transition-state theory on optB88-vdW//r2SCAN+rVV10 predicts that H2O adsorbed on a full inhibitor layer of bis(dimethylamino)dimethylsilane (bound by SiMe2(NMe2)2 → SiC4H12N* + C2H6N*; 1.3 per nm²) on pristine C54-TiSi2(001) (1.57 nm² periodic slab, gas held at 10 Pa) (remark: r2SCAN+rVV10 missed its lab check on layers' densities and losses; the slab has a lower form) has a common logarithm of the fraction of sites occupied by the intact molecule at equilibrium at 250 °C, disregarding reactions of -5.2.